Calculations on ordered Sn0.5Si0.5O2 (P21) (+4.5% uniaxial strain along [010]) with HSE06@PBE yield a calculated Eg of 4.3 eV.
Calculations on wurtzite ZnS (P63mc) with Stillinger-Weber (force field) yield a lowest zone-center optical phonon frequency (negative if imaginary) of 84.84 cm-1.
With DFT-PBE, we obtain for W2MnC2 (P4/mbm) a formation energy of 0.3 eV per atom.
Calculations on RhPt (R-3m) (+1.6% biaxial strain in the (0001) plane) with DFT-PBEsol yield a volume per atom of 15 Å³ per atom.